Within dielectric-dependent range-separated hybrid r2SCAN, the Au adatom on freestanding 1L-WS2 (2H, biaxial strain ε = +2%) (remark: a charge is only barely stable) is found to have a most stable charge with Fermi level in mid gap of 0.00 e, a highest stable charge of 1 e and a lowest stable charge of -1 e.
C on Si's site next to S on C's site in 4H-SiC (P63mc) (4H polytype, charge +1, spin 1/2, on the hexagonal site of C and the quasi-cubic site of Si, about Cs symmetry, nucleus: C with 4 Si at 1.88 to 1.90 Å, 4.38 Å from the atom with the most spin) was studied in HSE06, where its principal ¹³C hyperfine value (smallest in size) equals 15.4 MHz, its principal ¹³C hyperfine value (middle in size) equals 15.4 MHz, its principal ¹³C hyperfine value (largest in size) equals 19.9 MHz and its core-polarization part of the isotropic ¹³C hyperfine coupling equals -1.17 MHz.
Within a mean-field microkinetic model on RPBE//rev-vdW-DF2 (worse than guessing on published processes), Rh growth on Rh(211) by thermal ALD with (1,3-cyclohexadiene)(ethylcyclopentadienyl)rhodium followed by CH3OH (doses: 10 Pa for 2 s then 100 Pa for 10 s, with 5 s purges, chd: 1,3-cyclohexadiene) (remark: this model missed its lab check; every site acts as a step edge in the model; the precursor already loosens a ligand as it lands; the model has no sink for the precursor's carbon, so any that stays limits growth; unlimited, CVD-like growth from an endless supply of gas, with solid C favoured) is found to have a net Rh growth per cycle (200 °C) of 1.2 atoms/nm², a net Rh growth per cycle (300 °C) of 0.90 atoms/nm² and a net Rh growth per cycle (400 °C) of 0.84 atoms/nm².
an excess In atom in non-crystalline Ir45Ta55 (inserted into the largest voids, then relaxed, average over sites) was studied in PBEsol on r2SCAN geometries (remark: the same calculation in r2SCAN missed its lab check; a learned potential made the glass; single hops understate the barrier to diffusion), where its barrier of the easiest single hop equals 1.55 eV.
Within LC-ωPBE-D3(BJ)/SMD//B3LYP-D4, Si–O bond scission of Si(CH3)2–O by aqueous HF2⁻ in cyclic Si(CH3)2O(SiH2O)3 (cluster model for a low-dielectric-constant organosilicate) (1 M etchant, 3 more waters treated explicitly, associative channel) (remark: this method missed its lab check) is found to have a Gibbs energy of the reactant complex relative to the separated reactants (25 °C) of 34.2 kJ/mol, a Gibbs energy of the first transition state relative to the separated reactants (Si-F forms, 25 °C) of 79.2 kJ/mol, a Gibbs energy of the intermediate relative to the separated reactants (adduct, 25 °C) of 76.0 kJ/mol and a Gibbs energy of the product complex relative to the separated reactants (25 °C) of 29.2 kJ/mol.
Within HSE06, Al on Si's site next to Al on Si's site in HfSiO4 (I41/amd) (charge -1, spin 1/2, about Cs symmetry, nucleus: O with 1 Al at 1.73 Å and 2 Hf at 2.04 to 2.18 Å, 2.75 Å from the atom with the most spin, mean of 2 alike) (remark: this charge is never the stable one) is found to have a net p spin on the atom (in its PAW sphere) of 0.036 electrons.
Pca2₁ ZrO2 with 12.5% Sc on cation sites, compensated by vacancies on 3.12% of O sites ((001) thin film under +2% biaxial strain, one quasirandom Zr28Sc4O62 supercell) was studied in r2SCAN+rVV10 (remark: not checked against measurements; the polar phase is strongly distorted), where its calculated band gap (counting any defect levels) equals 4.00 eV.
Within rev-vdW-DF2, Sn in place of one Si atom 0.7 Å below the Si/Ti-terminated TiSi(210) surface (axes b < c < a) (remark: this method missed its lab check on pure metals) is found to have a substitution energy (Sn taken from solid α-Sn, Si returned to solid Si) of 0.87 eV and a segregation energy (from the like site 5.0 Å deep, negative if this site is favored) of -1.02 eV.
A Si atom (bonded to 1 F at 1.57 Å and 3 O at 1.61 to 1.64 Å; bonded to the added F; 5.8 Å into the amorphous SiO2 from the other interface) at an O vacancy with added 2 F (charge 0; 5.3 Å into the amorphous SiO2 from the interface) in a stack of a-SiO2/a-InGaZnO4 stack (model 2) was studied in r2SCAN ΔSCF on HSE06 geometries (remark: atoms' shifts narrowly missed their lab check; one small model of the interface; the frozen core made Si's shifts 12% too large in test molecules), where its core-level Si 2p binding-energy shift (relative to the mean line inside the amorphous SiO2 without the defect) equals 0.38 eV.
The La_Zr–Y_Zr pair in monoclinic zirconium dioxide (charge 0, atom: Y with 7 O at 2.13 to 2.47 Å, part of the defect) was studied in HSE06 ΔSCF on r2SCAN geometries (remark: such values missed their lab check, which had only other elements), where its core-level Y 3d binding-energy shift (relative to Y on Zr's site at charge -1) equals 0.53 eV.
Within r2SCAN-D4/SMD//B3LYP-D4, the aqueous reaction Si(OH)2(NH2)(OSiH3) + H2O2 → Si(OH)2(NH2)(OOH) + SiH3(OH) (undissociated molecules at 1 mol/L in pure water, no explicit solvent) (remark: checked against only a few measurements) is found to have a Gibbs energy of reaction at 25 °C of 21.9 kJ/mol.
The C_i–S_Mo defect pair in cubic molybdenum (Im-3m) (periodic simulation cell of 108 sites) was studied in RPBE on rescaled r2SCAN geometries (remark: not checked against measurements; the interaction reaches far, so further shells and periodic images may matter; only an order of magnitude, with no vibrational entropy), where its log10 of the equilibrium pairing constant (the pairs' concentration over the product of the lone atoms', all per host atom, in dilute solution at 100 °C) equals 10.2 and its log10 of the equilibrium pairing constant (the pairs' concentration over the product of the lone atoms', all per host atom, in dilute solution at 400 °C) equals 5.4.